We ran PET-OMAD-S (machine-learned potential) on ZnRh₂Y₃Mg₃ (space group P6̄2m, No. 189) and found that its isotropic shear modulus μ (Hill approximation) is 29.87 GPa, its Young's modulus (Voigt–Reuss–Hill average) is 78.83 GPa, its stiffness matrix element C11 is 105.8 GPa, its stiffness matrix element C12 is 50.16 GPa, its stiffness matrix element C13 is 62.14 GPa and its stiffness matrix element C33 is 95.51 GPa.
When Ag₂AuPt (space group Pmm2, No. 25) is calculated with EAM (force field), the isotropic shear modulus μ (Hill approximation) is 36.48 GPa, the Young's modulus (Voigt–Reuss–Hill average) is 100.2 GPa, the Poisson's ratio (Hill) is 0.373, the longitudinal acoustic velocity (polycrystalline average) is 3.404 km s⁻¹, the transverse elastic wave velocity in the polycrystal is 1.530 km s⁻¹ and the Debye temperature (elastic) is 203.1 K.
We ran PET-MAD-S 1.6 (machine-learned potential) on Nb₃C₂ (space group P4/mbm, No. 127) and found that its isotropic shear modulus μ (Hill approximation) is 88.56 GPa, its Young's modulus (Voigt–Reuss–Hill average) is 235.3 GPa, its stiffness matrix element C11 is 343.7 GPa, its stiffness matrix element C12 is 239.3 GPa, its stiffness matrix element C13 is 142.3 GPa and its stiffness matrix element C33 is 338.1 GPa.
We ran SevenNet-l3i5 (machine-learned potential) on BiLuO₄ (space group P2/c, No. 13) (remark: doubtful) and found that its isotropic shear modulus μ (Hill approximation) is 23.02 GPa, its Young's modulus (Voigt–Reuss–Hill average) is 65.21 GPa, its Poisson's ratio (Hill) is 0.416, its longitudinal acoustic velocity (polycrystalline average) is 4.089 km s⁻¹, its transverse elastic wave velocity in the polycrystal is 1.547 km s⁻¹ and its Debye temperature (elastic) is 222.9 K.
When Pt₄Co₂Fe₃ (space group C2/m, No. 12) is calculated with PET-OMat-S (machine-learned potential), the isotropic shear modulus μ (Hill approximation) is 128.2 GPa, the Young's modulus (Voigt–Reuss–Hill average) is 322.5 GPa, the Poisson's ratio (Hill) is 0.258, the longitudinal acoustic velocity (polycrystalline average) is 5.050 km s⁻¹, the transverse elastic wave velocity in the polycrystal is 2.884 km s⁻¹ and the Debye temperature (elastic) is 408.3 K.
When ordered Ga₀.₈Al₀.₂As (space group Imm2, No. 44) is calculated with MACE-MPA-0 (machine-learned potential), the isotropic shear modulus μ (Hill approximation) is 33.74 GPa, the Young's modulus (Voigt–Reuss–Hill average) is 86.91 GPa, the Poisson's ratio (Hill) is 0.288, the hardness (Vickers, empirical estimate) is 5.094 GPa, the longitudinal acoustic velocity (polycrystalline average) is 4.863 km s⁻¹ and the transverse elastic wave velocity in the polycrystal is 2.653 km s⁻¹.
We ran r2SCAN meta-GGA on Li2BaAsP (space group Fmm2) and found that its isotropic shear modulus μ (Hill approximation) is 38.75 GPa, its Young's modulus (Voigt–Reuss–Hill average) is 89.73 GPa, its enthalpy of mixing ΔH_mix from the I4/mmm end members Li₂BaAs₂ and Li₂BaP₂ is 7.772 meV per atom, its Poisson's ratio (Hill) is 0.158, its longitudinal acoustic velocity (polycrystalline average) is 4.872 km s⁻¹ and its transverse elastic wave velocity in the polycrystal is 3.105 km s⁻¹.
We ran MACE-MPA-0 (machine-learned potential) on SnAl₃PdMg₃Ge (space group P6̄, No. 174) and found that its isotropic shear modulus μ (Hill approximation) is 25.83 GPa, its Young's modulus (Voigt–Reuss–Hill average) is 68.87 GPa, its highest zone-center phonon frequency of the computed cell is 293.4 1/cm, its enthalpy of mixing ΔH_mix from the P6̄2m end members Mg₃PdAl₃Ge₂ and Mg₃PdAl₃Sn₂ is 5.423 meV per atom, its Poisson's ratio (Hill) is 0.333 and its longitudinal acoustic velocity (polycrystalline average) is 4.874 km s⁻¹.
When Zn₆HgCdTe₃Se₅ (space group Cm, No. 8) is calculated with MACE-MPA-0 (machine-learned potential), the isotropic shear modulus μ (Hill approximation) is 18.70 GPa, the Young's modulus (Voigt–Reuss–Hill average) is 49.47 GPa, the highest zone-center phonon frequency of the computed cell is 203.9 1/cm, the enthalpy of mixing ΔH_mix from the Cm end members CdHgZn₆Te₈ and CdHgZn₆Se₈ is 26.38 meV per atom, the Poisson's ratio (Hill) is 0.322 and the longitudinal acoustic velocity (polycrystalline average) is 3.576 km s⁻¹.
We ran GGA-PBEsol on ordered In₀.₅Ga₀.₅Se (space group Pmn2₁, No. 31) and found that its isotropic shear modulus μ (Hill approximation) is 23.16 GPa, its Young's modulus (Voigt–Reuss–Hill average) is 56.96 GPa, its Poisson's ratio (Hill) is 0.230, its longitudinal acoustic velocity (polycrystalline average) is 3.311 km s⁻¹, its transverse elastic wave velocity in the polycrystal is 1.962 km s⁻¹ and its Debye temperature (elastic) is 225.5 K.
When VAlGa₂Mg₂S₆Se₂ (space group Cm, No. 8) is calculated with MACE-MPA-0 (machine-learned potential), the isotropic shear modulus μ (Hill approximation) is 18.53 GPa, the Young's modulus (Voigt–Reuss–Hill average) is 47.37 GPa, the highest zone-center phonon frequency of the computed cell is 446.6 1/cm, the enthalpy of mixing ΔH_mix from the Cm end members MgGaAlS₃Se and MgGaVS₃Se is -6.876 meV per atom, the Poisson's ratio (Hill) is 0.278 and the longitudinal acoustic velocity (polycrystalline average) is 4.406 km s⁻¹.
When Ni4Cu2Ag2In3Sn (space group Imm2) is calculated with MACE-MPA-0 (machine-learned potential), the isotropic shear modulus μ (Hill approximation) is 30.76 GPa, the Young's modulus (Voigt–Reuss–Hill average) is 82.02 GPa, the highest zone-center phonon frequency of the computed cell is 232.1 1/cm, the enthalpy of mixing ΔH_mix from the Amm2 end members Ni₂CuAgIn₂ and Ni₂CuAgSn₂ is -7.065 meV per atom, the Poisson's ratio (Hill) is 0.333 and the longitudinal acoustic velocity (polycrystalline average) is 3.910 km s⁻¹.
We ran GGA-PBEsol on GaAl₃P₃Bi (space group R3m, No. 160) and found that its isotropic shear modulus μ (Hill approximation) is 37.23 GPa, its Young's modulus (Voigt–Reuss–Hill average) is 95.08 GPa, its stiffness matrix element C11 is 129.1 GPa, its stiffness matrix element C12 is 45.86 GPa, its stiffness matrix element C13 is 40.06 GPa and its stiffness matrix element C33 is 129.6 GPa.
We ran MACE-MPA-0 (machine-learned potential) on Sn₂HfGeO₈ (space group Cmmm, No. 65) and found that its isotropic shear modulus μ (Hill approximation) is 94.18 GPa, its Young's modulus (Voigt–Reuss–Hill average) is 240.6 GPa, its Poisson's ratio (Hill) is 0.278, its longitudinal acoustic velocity (polycrystalline average) is 6.524 km s⁻¹, its transverse elastic wave velocity in the polycrystal is 3.620 km s⁻¹ and its Debye temperature (elastic) is 526.2 K.
When KCsO₈Br₂ (space group R3̄m, No. 166) is calculated with HSE06 hybrid DFT, the isotropic shear modulus μ (Hill approximation) is 4.13 GPa, the Young's modulus (Voigt–Reuss–Hill average) is 11.12 GPa, the stiffness matrix element C11 is 18.18 GPa, the stiffness matrix element C12 is 7.75 GPa, the stiffness matrix element C13 is 10.19 GPa and the stiffness matrix element C33 is 15.16 GPa.
We ran MACE-MPA-0+D3(BJ) (machine-learned potential) on NbTaSr₂N₂O₄ (space group I4, No. 79) and found that its isotropic shear modulus μ (Hill approximation) is 93.18 GPa, its Young's modulus (Voigt–Reuss–Hill average) is 233.6 GPa, its highest zone-center phonon frequency of the computed cell is 904.6 1/cm, its enthalpy of mixing ΔH_mix from the I4cm end members SrNbNO₂ and SrTaNO₂ is 2.439 meV per atom, its Poisson's ratio (Hill) is 0.253 and its longitudinal acoustic velocity (polycrystalline average) is 6.469 km s⁻¹.